Computed values

| compound | space group | system | theory | remark | EA [eV] | measured |
|---|---|---|---|---|---|---|
| PdSeS | P3m1 | sheet, 1 layer | r2SCAN-L | doubtful | 4.6 | - |
| RbNaO | P4/nmm | (100) surface, 10.1 Å film | HSE06 | - | 1.1 | - |
| Sc2BiSbTe6 | Pm | sheet, 2 layers | HSEsol | doubtful | 3.4 | - |
| CdS | Pmmn | (010) surface, 12.7 Å film | r²SCAN | - | 4.3 | CdS (P63mc): electron affinity = 4.5 eV (approximate value) |
| Sr3AsBi(100) | No. 59 | 7.2 Å film | PBEsol | - | 3.7 | - |
| Cu2Ba2O3 | - | (100)-oriented film, about 13 Å thick (on the ordered crystal's own axes), with Pb for the outermost Ba | r²SCAN | - | 3.1 | - |
| Ga4BP4Sb | - | (11-20)-oriented film, about 8 Å thick (on the ordered crystal's own axes) | PBEsol | - | 4.4 | - |
| KAuBr3 | C2/m | (100) surface, 21.5 Å film | PBEsol | - | 4.9 | - |
| AgBi2O3F | P21/m | (010) surface, 5.3 Å film | r2SCAN+D4 | - | 3.1 | - |
| La5PAs4 | Immm | (010) surface, 9.1 Å film | r2SCAN+D3(BJ)-ATM | - | 3.6 | - |
| Sr2NH | R-3m | (10-10) surface, 5.4 Å film | HSE06 | - | 1.9 | - |
| AgRb2Cl7(010) | No. 12 | 10.3 Å film | PBEsol | - | 6.0 | - |
| alpha-GaBr2(001) | - | 5.0 Å film | SOGGA | - | 3.2 | - |
| Na2CN2(100) | No. 12 | 14.2 Å film | SOGGA | - | 1.6 | - |
| TaZrAlO6(100) | No. 102 | 9.3 Å film | MS0 | - | 4.3 | - |
| BiAsSe | Pnma | (110) surface, 3.5 Å film | PBEsol | - | 4.5 | - |
| Cu2O(311) | No. 224 | 6.4 Å film | vdW-DF | - | 4.1 | Cu2O (cuprite, Pn-3m): electron affinity = 3.3 eV (approximate) |
| SnI2O6F2 | - | atomically thin sheet | HLE16 | - | 5.6 | - |
| Zn2GaPN4 | I-4 | (100) surface, 6.7 Å film | LDA | doubtful: the cell's symmetry or starting geometry may have kept it from a lower structure | 6.1 | - |
| Pd2S3 | Pmmn | sheet, 1 layer | rVV10 | - | 4.8 | - |
| BPSe4(100) | No. 82 | 5.6 Å film | optB86b-vdW | - | 4.4 | - |
| SnGe2 | Cmcm | (110) surface, 8.2 Å film, hydrogen-capped | r²SCAN | - | 3.5 | - |
| SrTeO4(001) | No. 15 | 8.2 Å film | r²SCAN | - | 4.2 | - |
| ordered Cs0.8K0.2H | - | (11-20)-oriented film, about 9 Å thick (on the ordered crystal's own axes), with Rb for the outermost Cs | HSEsol | - | 0.7 | - |
| ordered Cd0.8Hg0.2Se0.2Te0.8(010) | No. 8 | 6.8 Å film | r²SCAN | - | 3.8 | - |
| RbC(010) | No. 62 | 4.7 Å film | HISS+SOC | - | 0.4 | - |
| ordered GaAs0.8Sb0.2(100) | No. 82 | 18.2 Å film | HSE06 | - | 3.3 | - |
| Fe2P2O7(010) | No. 12 | 8.0 Å film | PBEsol | - | 4.6 | - |
| NbAsO5(100) | No. 85 | 6.6 Å film | HSE06 | - | 4.8 | - |
| Ga4NP2Sb | P3m1 | (11-20) surface, 7.6 Å film | PBEsol | - | 4.2 | - |
| CsI2Br(001) | No. 62 | 14.5 Å film | PBEsol+D3(BJ) | - | 4.0 | - |
| ordered Ge0.25Si0.75(100) | No. 59 | 5.8 Å film, hydrogen-capped | HSE06 | - | 3.0 | - |